Simulation summary

According to DFT-r2SCAN, amorphous Hf19Ti14.3O66.7 (remark: a learned potential made the glass) has a static dielectric constant of 24.4.
According to DFT-r2SCAN, amorphous B21.1Al9.2Ge4.6Si3.5O61.6 (remark: a learned potential made the glass) has a static dielectric constant of 4.65.
At the DFT-r2SCAN level, amorphous Al16.8Si9.8La9.4Ca4.9O49N10 (remark: a learned potential made the glass) shows a static dielectric constant of 12.3.
At the DFT-r2SCAN level, amorphous Nb34Zr30Y20Sc16 oxide (remark: a learned potential made the glass) shows a static dielectric constant of 22.7.
At the DFT-r2SCAN level, amorphous Si78P16Al6 oxide (remark: a learned potential made the glass) shows a static dielectric constant of 3.77.
At the DFT-r2SCAN level, amorphous Si28.1Ca10.4O51N10.4 (remark: a learned potential made the glass) shows a static dielectric constant of 8.04.
At the DFT-r2SCAN level, amorphous Al12Nb12Ti9.3O66.7 (remark: a learned potential made the glass) shows a static dielectric constant of 19.0.
According to DFT-r2SCAN, amorphous germanium-silicon-tellurium (10 at.% Ge, 37 at.% Si and 53 at.% Te) (remark: a learned potential made the glass) has a static dielectric constant of 12.0.
At the DFT-r2SCAN level, amorphous SiB0.081C0.371N0.161 (2.486 g/cc) (remark: a learned potential made the glass) shows a static dielectric constant of 14.8.
At the DFT-r2SCAN level, amorphous Ge50Si14Se21Te15 (remark: a learned potential made the glass) shows a static dielectric constant of 18.7.
According to DFT-r2SCAN, amorphous In26.8Zn10.3Hf4.1O58.8 (remark: a learned potential made the glass) has a static dielectric constant of 15.9.
At the DFT-r2SCAN level, amorphous In20.5Hf10.2Al7.2O62 (remark: a learned potential made the glass) shows a static dielectric constant of 16.3.
At the DFT-r2SCAN level, amorphous As40Ge30Se30 (remark: a learned potential made the glass) shows a static dielectric constant of 14.7.
According to DFT-r2SCAN, amorphous Si66N29C5 at 2.578 g/cm³ (remark: a learned potential made the glass) has a static dielectric constant of 12.7.
At the DFT-r2SCAN level, amorphous Al75Sc25 oxynitride with 8% N (remark: a learned potential made the glass) shows a static dielectric constant of 11.0.
According to DFT-r2SCAN, amorphous Al29.1Si10.2O54N6.7 (remark: a learned potential made the glass) has a static dielectric constant of 7.83.
At the DFT-r2SCAN level, amorphous Ge50As17S21Se12 (remark: a learned potential made the glass) shows a static dielectric constant of 18.0.
At the DFT-r2SCAN level, amorphous Hf36La26Si26Ti12 oxide (remark: a learned potential made the glass) shows a static dielectric constant of 16.2.
According to DFT-r2SCAN, amorphous Sn24.2Ga6.9Zn5.1O63.8 (remark: a learned potential made the glass) has a static dielectric constant of 14.4.
At the DFT-r2SCAN level, amorphous In73Mg17Sn10 oxide (remark: a learned potential made the glass) shows a static dielectric constant of 14.1.
According to DFT-r2SCAN, amorphous Zr29.4Al2.7La2O65.9 (remark: a learned potential made the glass) has a static dielectric constant of 23.6.
According to DFT-r2SCAN, amorphous germanium-antimony-selenium (35 at.% Ge, 15 at.% Sb and 50 at.% Se) (remark: a learned potential made the glass) has a static dielectric constant of 23.7.
At the DFT-r2SCAN level, amorphous Zn34.5Si10.3O55.2 (remark: a learned potential made the glass) shows a static dielectric constant of 9.96.
According to DFT-r2SCAN, amorphous B60Si40 oxide (remark: a learned potential made the glass) has a static dielectric constant of 3.58.
At the DFT-r2SCAN level, amorphous Al37.6Ti2O60.4 (remark: a learned potential made the glass) shows a static dielectric constant of 9.35.
At the DFT-r2SCAN level, amorphous Si19.8La11.7Zr7.4O39.8N21.4 (remark: a learned potential made the glass) shows a static dielectric constant of 15.4.
According to DFT-r2SCAN, amorphous Zn23.5Sn10.2Ga9O57.4 (remark: a learned potential made the glass) has a static dielectric constant of 14.2.
According to DFT-r2SCAN, amorphous Hf18.8La13.4Al4O63.8 (remark: a learned potential made the glass) has a static dielectric constant of 21.1.
According to DFT-r2SCAN, amorphous Si17.2P8.6Ti6.1O68.1 (remark: a learned potential made the glass) has a static dielectric constant of 5.90.
According to DFT-r2SCAN, amorphous Sn22.3Si8.8Ga2.7O66.2 (remark: a learned potential made the glass) has a static dielectric constant of 11.5.
According to DFT-r2SCAN, amorphous Al15.4Hf10.8Si9.7O64.1 (remark: a learned potential made the glass) has a static dielectric constant of 9.17.
According to DFT-r2SCAN, amorphous Sn14Se74S12 (remark: a learned potential made the glass) has a static dielectric constant of 9.11.